Calculated properties

According to RPBE at r2SCAN's lattice, the boron–nitrogen complex (B<sub>Al</sub>–N<sub>i</sub>) in wurtzite AlN (P6<sub>3</sub>mc) (charge +2, Cs symmetry, local vibrational mode: the 3rd highest of 5) has a ν<sub>harm</sub> of 960 1/cm.
According to r2SCAN on HSE06 geometries, the aluminum–hydrogen complex (Al<sub>Si</sub>–H<sub>i</sub>) in HfSiO<sub>4</sub> (I4<sub>1</sub>/amd) (charge +1, spin 1/2, about C1 symmetry, nucleus: O with 1 Si at 1.63 Å and 2 Hf at 2.12 to 2.33 Å, 2.67 Å from the atom with the most spin) has a nuclear quadrupole coupling constant of ¹⁷O of 2.83 MHz and a N↑ − N↓ in the atom's Voronoi cell of 0.075 electrons.
According to transition-state theory with Eckart tunneling on r2SCAN-D4//ωB97X-D3(BJ), the protonolysis reaction MoCl<sub>2</sub>F<sub>2</sub>(g) + HF(g) → MoClF<sub>3</sub>(g) + HCl(g) (remark: the same calculation in ωB97M-V missed its lab check on rates) has a log10(k<sub>∞</sub>/cm³ molecule⁻¹ s⁻¹) at 100 °C of -18.2, a log10(k<sub>∞</sub>/cm³ molecule⁻¹ s⁻¹) at 200 °C of -17.1, a log10(k<sub>∞</sub>/cm³ molecule⁻¹ s⁻¹) at 300 °C of -16.4 and a log10(k<sub>∞</sub>/cm³ molecule⁻¹ s⁻¹) at 400 °C of -15.8.
According to rev-vdW-DF2, the reaction CH2CHN(CH2)CH2* → CH2CHNCH2* + CH2* on Al-terminated Ni2Al3(10-11) (remark: not checked against measurements) has a reaction energy relative to isolated adsorbed species, without coadsorbate interactions of -0.90 eV.